substitutional Mg at the Ir site 0.6 Å below the Si-terminated IrSi(011) surface, lattice parameters b < a < c, Mg moves off the lattice site on relaxation; BEEF-vdW on rescaled rev-vdW-DF2 geometries (remark: the same calculation in rev-vdW-DF2 missed its lab check on pure metals); substitution energy E_sub (Mg on the Ir site, elemental solid reference states): 0.34 eV; segregation energy relative to the equivalent site 3.5 Å below the surface (negative if this site is favored): -0.41 eV
one Ta-for-Al substitution 1.1 Å deep in Al3Ti(110) with Al termination; RPBE on rescaled rev-vdW-DF2 geometries (remark: the same calculation in rev-vdW-DF2 missed its lab check on pure metals); substitution energy E_sub (Ta on the Al site, elemental solid reference states): 0.61 eV; segregation energy relative to the equivalent site 4.0 Å below the surface (negative if this site is favored): 0.02 eV
RhAl(110) slab with one B atom substituted at the Al site 2.2 Å below its Al/Rh-terminated surface; r²SCAN+rVV10 on rescaled rev-vdW-DF2 geometries (remark: the same calculation in rev-vdW-DF2 missed its lab check on pure metals); substitution energy of B for Al (B referenced to gas-phase BH3 minus 3/2 H2, Al to solid Al): 1.70 eV; segregation energy relative to the equivalent site 4.3 Å below the surface (negative if this site is favored): -0.33 eV
N_Rh defect 5.2 Å below the Rh(110) surface, N moves off-site on relaxation; rev-vdW-DF2 (remark: this method missed its lab check on pure metals); substitution energy of N for Rh (N referenced to gas-phase NH3 minus 3/2 H2, Rh to solid Rh): 3.39 eV